Calculated properties

TiN(111) slab capped by a complete O plane in place of the next N plane, with one O–H bond per three capping O atoms, surface O atom (bonded to 3 Ti, and to Ga of the adsorbate; level with the adsorbate-free surface's top heavy atom) beside intact adsorbed GaEt3, coverage 1.08 per nm²
functional: RPBE ΔSCF on r²SCAN+rVV10 geometries
remark: its lab check passed, but had no case like this; an idealized termination
O 1s core-level binding energy (CLBE, Fermi-level reference, aligned to one measured peak): 530.44 eV

a-Si₂N₂O with mixed termination (1.7 NH₂ + 3.4 OH + 3.4 NH per nm²), reaction O-H* + Si3H8 → O-SiH2(SiH3)* + SiH4, 1.18 nm² cell, gas at 10 Pa
functional: transition-state theory on HSE06-D3(BJ)//r²SCAN+rVV10
remark: r2SCAN+rVV10 missed its lab check on sticking probabilities; its edge-sharing tetrahedra may be unusually reactive; one patch of a glass that a learned potential made; the slab has a lower form; with estimated vibrations
log10 of the site-normalized net reaction rate in s⁻¹ at 150 °C, with competing channels neglected: -11.7
log10 of the site-normalized net reaction rate in s⁻¹ at 250 °C, with competing channels neglected: -9.8
log10 of the site-normalized net reaction rate in s⁻¹ at 350 °C, with competing channels neglected: -8.4
log10 of the site-normalized net reaction rate in s⁻¹ at 450 °C, with competing channels neglected: -7.4